Computed values

Q: What does HSE06 give for substitutional Cr on the Hf site (Cr(Hf)) in HZO (space group Pc) (polar orthorhombic phase, Hf and Zr in alternate (001) planes, charge -1, spin 3/2, about C1 symmetry, nucleus: Zr with 7 O at 2.04 to 2.27 Å, 3.36 Å from the atom with the most spin) (remark: hardly checked against measurements for such a metal; the isotropic part lacks core polarization)?
A: The anisotropic component (A∥ − A_iso)/2 of the ⁹¹Zr hyperfine tensor is -0.29 MHz.

Task: estimate the r2SCAN on HSE06 geometries result for the Hf–O complex (Hf(Zr)–O(i)) in monoclinic zirconia (space group P21/c) (charge -1, spin 1/2, about C1 symmetry, nucleus: Zr with 8 O at 2.06 to 2.37 Å, 2.35 Å from the atom with the most spin) (remark: this charge is never the stable one; the isotropic part lacks core polarization; in a test radical the isotropic part was over 25% off the all-electron value).
Answer: anisotropic component (A∥ − A_iso)/2 of the ⁹¹Zr hyperfine tensor -0.35 MHz